Computed values

Task: estimate the DFT-PBEsol result for Mo substituting for Al in AlN [F-43m] (1 in 16).
Answer: substitution energy 5.51 eV

Task: estimate the DFT (r2SCAN) result for a (11-20)-oriented surface of Ca2NCl (calcium nitride chloride) [P63/mmc] (9.0 Å film).
Answer: ionization energy 3.14 eV

Q: What does DFT-PBEsol give for a (100)-oriented surface of Ta4Mo [I4/m] (14.6 Å film)?
A: The work function is 4.10 eV.

Q: What does PET-MAD-S 1.6 (machine-learned potential) give for a (110)-oriented surface of TiTaMoIr [F-43m] (8.9 Å film)?
A: The surface formation energy is 2.83 J/m2.

Q: What does DFT (r2SCAN) give for a neutral Sc interstitial in YScO3 (yttrium scandate) [R-3] (40-atom cell, from the pure elements) (remark: doubtful)?
A: The formation enthalpy is 2.49 eV.

Q: What does MACE-MPA-0 (machine-learned potential) give for Cl substituting for Si in Mg2Si [Fm-3m] (1 in 16)?
A: The substitution energy is -0.72 eV.

Q: What does DFT (r2SCAN) give for a Mo dopant on a Si site in A15 trivanadium silicide (1 in 8)?
A: The DOS within ~0.4 eV of EF is 1.053 states/eV per atom.

Q: What does DFT (LDA) give for Fe2Ni5 [C2/m]?
A: The magnetization M is 1.20 Bohr magnetons per atom.

Q: What does MS0 give for BaSrLaTaO6 [Cm]?
A: The enthalpy of formation is -3.28 eV/atom.

Task: estimate the HSE12s result for CrRh2Co [I4/mmm].
Answer: calculated bandgap 0.00 eV

Task: estimate the DFT (r2SCAN) result for Zn2WO4 [C2/c].
Answer: average electron effective mass 0.74 mₑ

Q: What does SOGGA give for La2YIn3Se4S2 [P-1] (remark: doubtful: it includes the strain energy of another functional's geometry)?
A: The enthalpy of formation is -1.27 eV/atom.

Task: estimate the DFT (LDA) result for NaLiMgTe2 [Cm].
Answer: direction-averaged hole mass mh (harmonic mean) 0.598 mₑ

Task: estimate the OFR2 result for AgAuAs2O4 [Pm].
Answer: calculated bandgap 0.19 eV

Q: What does MACE-MPA-0 (machine-learned potential) give for NbCoSi [P-62m]?
A: The stiffness matrix element C44 is 171.5 GPa, the frequency of the highest optical mode at Γ in the computed cell is 412.0 1/cm, the Poisson's ratio from the Hill-averaged bulk and shear moduli is 0.291, the polycrystalline longitudinal sound velocity is 6.992 km s⁻¹, the transverse wave speed cT in a polycrystalline solid is 3.795 km s⁻¹ and the Debye temperature from elastic constants is 530.3 K.

Task: estimate the HSE12s result for InGa2TeSe2 [Cm].
Answer: average electron effective mass 0.14 mₑ